Simulation summary

Compound & Symmetry & Theory & Density of states within about 0.2 eV of the Fermi level [states/eV per atom] \\
\hline
CoPdB2 & Pmc21 & r²SCAN & 0.527 \\